Compound & Space group & Case & Theory & Remark & Result \\
\hline
SrPbSi & Pnma & - & vdW-DF-cx & - & near-Fermi-level density of states (DOS, window half-width ≈ 0.4 eV) 0.521 states/eV per atom \\
Cr2ZrS4 & C2/m & spins antiparallel between neighbouring (100) planes & PBEsol & - & near-Fermi-level density of states (DOS, window half-width ≈ 0.4 eV) 0.545 states/eV per atom; maximum local spin moment 2.647 Bohr magnetons; E − E(FM start) 27.93 meV per Cr atom \\
RbLi2CrO4 & I-42m & treated as non-magnetic & LDA+U & - & near-Fermi-level density of states (DOS, window half-width ≈ 0.4 eV) 0.411 states/eV per atom \\
WSn3S3Se5 & Pm & - & r2SCAN+rVV10 & doubtful: the average over energy may be far from the value at the Fermi level itself, and can even change the other way & near-Fermi-level density of states (DOS, window half-width ≈ 0.4 eV) 0.247 states/eV per atom \\
Co3Al2Si & P4/mmm & spins antiparallel between neighbouring (100) planes & r2SCAN & - & near-Fermi-level density of states (DOS, window half-width ≈ 0.4 eV) 0.325 states/eV per atom; maximum local spin moment 0.754 Bohr magnetons; relative energy (reference: run with ferromagnetic initial moments) 12.07 meV per Co atom \\
W3GaC2 & P63/mmc & - & GAM & - & near-Fermi-level density of states (DOS, window half-width ≈ 0.4 eV) 0.589 states/eV per atom \\
NbV2S2Se4 & P3m1 & ferromagnetic & r2SCAN+D3(BJ) & - & near-Fermi-level density of states (DOS, window half-width ≈ 0.4 eV) 0.234 states/eV per atom; spin polarization near EF -14.27 %; maximum local spin moment 1.075 Bohr magnetons \\
MnPd5As & P4/mmm & -2% biaxial strain in the (001) plane & PBEsol & not the ground state & near-Fermi-level density of states (DOS, window half-width ≈ 0.4 eV) 0.426 states/eV per atom; maximum local spin moment 3.944 Bohr magnetons; E_strain 9.555 meV/atom; mean in-plane normal stress in the tension-positive convention -4.924 GPa \\